Q: What does PBE0-D3(BJ) give for gaseous [BaF2]2?
A: The dipole moment is 10.72 D, the HOMO energy is -7.71 eV, the calculated HOMO-LUMO gap is 6.40 eV, the zero-point energy is 15.3 kJ/mol, the standard entropy at 298 K is 415 J/(mol K) and the harmonic wavenumber of the strongest infrared band is 326 cm-1.

Q: What does DFT-r2SCAN give for interstitial Sc in Al3Sc (Pm-3m) (in an open site, not as a dumbbell, lowest such form found)?
A: The relaxation volume (108-site supercell) is 40.1 Å³.

Q: What does r2SCAN ΔSCF on r2SCAN+rVV10 geometries give for a surface O atom (bonded to Si, and to Hf of the adsorbate; 0.3 Å below the adsorbate-free surface's top heavy atom) beside the adsorbed product of the step O-HfCl(OH)2* + H2O → O-Hf(OH)3* + HCl (earlier: HfCl4 binds at O-H and loses Cl as HCl, then H2O replaces the grafted group's Cl with OH, releasing HCl (twice)) on α-cristobalite SiO$_2$(101) surface with 4.9 single silanol groups per nm² (surface coverage 0.61 nm⁻²) (remark: its lab check passed, but had no case like this; the product may have lower forms)?
A: The core-level O 1s binding energy (from the vacuum level of the adsorbate-free surface, calibrated to one measured line) is 537.18 eV, the core-level O 1s binding-energy shift (relative to the substrate's own line) is -0.79 eV, the initial-state part of the O 1s shift (relative to the substrate's own line) is -0.33 eV and the final-state (screening) part of the O 1s shift (relative to the substrate's own line) is -0.46 eV.

Task: estimate the HSE06-D3(BJ)//r2SCAN+rVV10 result for the reaction SiH2(g) → SiH2* (addition to dangling bonds; the Si atom bridges the two sites) at two neighbouring atoms of a step's edge (bare C and bare C) on otherwise H-terminated 4H-SiC(0001) with bilayer steps (A = 2.62 nm² per surface cell) (remark: r2SCAN+rVV10 missed its lab check on barriers; a lower path may exist; a spin crossing wasn't calculated).
Answer: activation barrier (from the adsorbed state) 0.06 eV and reverse barrier 0.50 eV

Task: estimate the rev-vdW-DF2 result for Ag_Mo in MoSi$_2$(112) (tetragonal, Si-terminated, site depth 3.1 Å).
Answer: height of Ag above the clean surface's top atoms -3.15 Å, displacement of Ag from the lattice site 0.08 Å, distance from Ag to the nearest Si 2.60 Å, distance from Ag to the nearest Mo 3.15 Å, Bader charge of Ag -0.36 e and largest displacement of a host atom 0.31 Å

Q: What does RPBE ΔSCF on r2SCAN+rVV10 geometries give for an As atom (bonded to 3 H, and to Ir of the surface) of intact adsorbed AsH3 on Ir(111) surface with a 1/4 ML (2×2) oxygen overlayer in fcc hollow sites (surface coverage 0.98 nm⁻²) (remark: not checked against measurements)?
A: The core-level As 3d5/2 binding-energy shift (relative to As bonded to 3 H in gaseous AsH3, after adding the adsorbate-free surface's work function) is -0.94 eV.

Task: estimate the DFT-PBEsol result for polar orthorhombic (Pca21) ZrO$_2$ with Be on 6.25% of the cation sites and compensating vacancies on 3.12% of the O sites (fully relaxed, single Zr$_{30}$Be$_2$O$_{62}$ SQS) (remark: not checked against measurements).
Answer: lattice constant a 5.252 Å, lattice constant b 5.047 Å and lattice constant c 5.084 Å

Q: What does DFT-HSE06 give for L1₁-ordered PtCu (after r2SCAN structural relaxation)?
A: The ballistic conductance per area (across the (0001) plane) is 0.484 ×10¹⁵ S/m², the ballistic conductance per area (across the (10-10) plane) is 0.982 ×10¹⁵ S/m², the ballistic conductance per area (across the (11-20) plane) is 1.02 ×10¹⁵ S/m² and the ballistic conductance per area (across the (10-11) plane) is 0.984 ×10¹⁵ S/m².